First-principles data

| formula | space group | case | method | calculated band gap E_g [eV] |
|---|---|---|---|---|
| hexagonal Mo2 Re1 S8 V1 | P-6m2, no. 187 | -1% biaxial strain parallel to (0001) | PBE+D3(BJ) | 0.00 |
| monoclinic Li1 P1 S3 | C2/m, no. 12 | +2% strain along the [010] axis, no transverse cell relaxation | DFT (PBEsol) | 1.72 |
| D019 MoIr3 | - | - | AM05 | 0.00 |
| trigonal Hf1 S6 Sn2 | P-3m1, no. 164 | -1% biaxial strain parallel to (0001) | HSE06@PBE | 2.00 |